First-principles data

Q: What does r2SCAN give for an In atom (bonded to 5 O; 3.69 Å from the defect) at interstitial H (charge -1; as H on metal; nearest metals Ga at 1.6 Å, In at 2.5 Å, In at 2.7 Å, Ga at 3.2 Å and Ga at 3.3 Å) in a-In–Ga–Zn–O with cation ratio In:Ga:Zn = 3:2:1 (remark: not checked against measurements; a learned potential made the glass; usually not the lowest form at this charge; includes a lasting rearrangement of the glass; without the cell's charged background, about 0.2 eV higher per unit of positive charge; with the core hole its sign may differ)?
A: The initial-state ΔBE(In 1s) vs. the In mean in the defect-free film is 0.37 eV and the defect-induced initial-state shift in the In 1s binding energy of the same atom is 0.07 eV.

Q: What does ωB97M-V//ωB97X-D3(BJ) give for gaseous Ru(C2H4)(CO) (name: carbonyl(ethylene)ruthenium) (remark: a ground state's spin is unsure)?
A: The Ru 4d character of the orbital vacated on vertical ionization is 90 %, the Ru 5s character of the orbital vacated on vertical ionization is 4 % and the r_rms of the orbital vacated on vertical ionisation is 1.2 angstrom.

Q: What does r2SCAN give for a Ti atom (bonded to 1 C at 1.87 Å and 5 N at 2.11 to 2.35 Å; bonded to the added C; in the electrode's outer plane against the amorphous HfO2) at C on O's site (2.1 Å into the amorphous HfO2 from the electrode's outer plane) in a stack of TiN(001)/a-HfO2/a-SiO2/TiN(001) with 1.7 nm⁻² of excess O (remark: one small model of the interface; includes a wider rearrangement of the stack)?
A: The Bader partial charge q of titanium (ground state) is 1.88 e.

Task: estimate the r²SCAN+rVV10 result for CH4/m-HfO2(-111) (clean surface) (not dissociated, surface concentration 0.76E14 cm-2).
Answer: binding energy to the surface (negative if bound) -0.31 eV

Task: estimate the HISS + transition-state theory with a kT/h prefactor result for a Si dangling bond (backed by three C) near the interface of SiO2 on the polar faces of 4H-SiC (model 3) (0.6 Å into the 4H-SiC from interface 1, the Si face, (0001), of 4H-SiC against SiO2, total charge +1, reaction: Si-H + H on an anion → bare Si + H2) (remark: one path at one site in one model; the reactants have a lower arrangement; the same calculation in HSE06 missed its lab check).
Answer: common logarithm of the forward rate coefficient in s⁻¹, with zero-point correction, at 125 °C 3.3 and common logarithm of the forward rate coefficient in s⁻¹, with zero-point correction, at 400 °C 7.4

Q: What does r2SCAN give for Cu substituting for Al at the Σ5 (210)[001] symmetric tilt grain boundary in L12 Al3Sc (substituting for Al 2.9 Å from the boundary plane, one solute atom per 1.12 nm²) (remark: not checked against measurements)?
A: The solute segregation energy, referenced to a substitutional site in bulk Al3Sc (negative values favour segregation) is -0.11 eV.

Task: estimate the ωB97M-V/SMD//B3LYP-D4 result for the first transition state in the aqueous cleavage of the Si-O bond of SiH2(OSiH3)-OSiH3 (a cluster model of hydrogen silsesquioxane) by HF (3 further explicit waters, etchant at 1 mol/L, associative path; at this point: Si-F forms and 2 H transfers).
Answer: Wiberg bond index of the Si–O bond to the leaving group 0.64, IAO net charge q(Si) of the central atom 1.36 e, IAO atomic charge on the departing O atom -1.00 e and forming-bond Si–F Wiberg index 0.34

Q: What does LAK on r²SCAN geometries give for a Zn atom (bonded to 4 O; 3.91 Å from the defect) at an O vacancy (charge +2; the missing O was bonded to 2 Ga and 1 Zn; nearest metals Ga at 1.6 Å, Zn at 1.9 Å, Zn at 2.5 Å, Ga at 2.8 Å and Zn at 3.1 Å) in amorphous InGaZnO4 (remark: such values missed their lab check; a learned potential made the glass; includes a lasting rearrangement of the glass)?
A: The electric quadrupole interaction constant C_Q(⁶⁷Zn) is -24.4 MHz.

Q: What does scalar-relativistic r²SCAN give for an isolated pair of neutral Ba and Tl atoms (lowest electronic state found, the interaction energy over the bare nuclei's repulsion) (remark: not checked against measurements; lacks spin-orbit coupling, which matters here)?
A: The ratio of the interatomic potential to the unscreened nuclear Coulomb repulsion at 1.2 Å is 0.00296, the ratio of the interatomic potential to the unscreened nuclear Coulomb repulsion at 1.3 Å is 0.00216, the ratio of the interatomic potential to the unscreened nuclear Coulomb repulsion at 1.4 Å is 0.00160, the ratio of the interatomic potential to the unscreened nuclear Coulomb repulsion at 1.5 Å is 0.00119, the ratio of the interatomic potential to the unscreened nuclear Coulomb repulsion at 1.6 Å is 0.000887 and the ratio of the interatomic potential to the unscreened nuclear Coulomb repulsion at 1.8 Å is 0.000493.

Q: What does r²SCAN+rVV10//rev-vdW-DF2 give for the reaction CH3CH2CH2* → CH3CHCH2* + H* on Si-terminated MnP-type RhSi(011) (axes b < a < c) (remark: not checked against measurements)?
A: The energy change of the surface reaction, each species adsorbed on its own is 0.64 eV.

Q: What does r2SCAN give for a Ga atom (bonded to 4 O; 3.38 Å from the defect) at interstitial H (charge -1; as H on metal; nearest metals Zn at 1.7 Å, Zn at 1.8 Å, Ga at 2.5 Å, Zn at 3.1 Å and Ga at 3.3 Å) in amorphous Ga-Zn oxide (Ga:Zn = 1:1) (remark: not checked against measurements; a learned potential made the glass; usually not the lowest form at this charge; without the cell's charged background, about 0.2 eV higher per unit of positive charge; with the core hole its sign may differ)?
A: The initial-state ΔBE(Ga 1s) vs. the Ga mean in the defect-free film is -0.43 eV and the defect-induced initial-state shift in the Ga 1s binding energy of the same atom is -0.04 eV.

Task: estimate the ωB97X-D3(BJ) result for the gas-phase ligand exchange AlH(CH3)2 + Zn(C2H5)2 → AlH(C2H5)(CH3) + Zn(C2H5)(CH3).
Answer: transition-state entropy at 298 K and 1 bar (relative to the separated reactants, singlet path) -189.0 J/(mol K) and zero-point contribution to the transition-state enthalpy (relative to the separated reactants, singlet path) 5.7 kJ/mol

Q: What does HSE06 give for the Σ51 (117)[1-10] symmetric tilt grain boundary in diamond-cubic Si (remark: not checked against measurements; may depend on the cell's size)?
A: The EGB is 0.610 J/m^2.

Task: estimate the transition-state theory on HSE06-D3(BJ)//r²SCAN+rVV10 result for RuO4 adsorbed on a full inhibitor layer of 1,3-dimethylimidazol-2-ylidene (bound by IMe + H* → C5H9N2*; 0.7 per nm²) on methylated amorphous SiO2 (a model of SiOCH), with 2.8 Si-CH3 and 1.4 OH per nm² (1.45 nm² cell, gas at 10 Pa) (remark: not checked against measurements; one patch of a glass that a learned potential made; the slab may have a lower form; with estimated vibrations).
Answer: log₁₀ of the equilibrium fractional surface coverage of the undissociated molecule at 250 °C, reactions excluded -7.6

Q: What does PBEsol in Quantum ESPRESSO on r²SCAN+rVV10 geometries give for a wurtzite-type AlN(0001) capacitor with Ti-terminated TiC(111) electrodes at zero bias (single-domain film of 8 cation layers, sharp interfaces, rocksalt TiC electrodes strained to the film lattice) (remark: not checked against measurements)?
A: The internal electric field along the film normal (positive along the polarization) is 4.2 MV/cm.

Q: What does B3LYP-D4/C-PCM give for the first transition state in the aqueous cleavage of the Si-N bond of SiCl(OH)2-NHSiH3 (a cluster model of nitride with leftover Cl) by OH⁻ (3 further explicit waters, etchant at 1 mol/L, associative path; at this point: Si-O forms and H transfer)?
A: The Si–N distance to the leaving group is 1.716 angstrom, the unsigned wavenumber of the imaginary mode is 147 cm⁻¹, the internuclear distance of the nascent Si–O bond is 2.580 angstrom and the angle between the forming bond and the leaving-group bond is 83 degrees.